Computed values

bare NiSi(010), in the setting Pnma, whose b is the shortest axis, surface Ni atom (bonded to 5 Si, and to Ta of the adsorbate; level with the adsorbate-free surface's top heavy atom) beside reacted Ta(NMe2)5 (split into C8H24N4Ta (on Ni and Si) and C2H6N (on Ni and Si)), coverage 0.44 per nm² by PBEsol ΔSCF on r2SCAN+rVV10 geometries (remark: its lab check passed, but had no case like this; the thin slab distorts; the surface is metastable, as it has a lower form; other products may be lower) => Ni 2p3/2 binding energy shift relative to the substrate peak -0.37 eV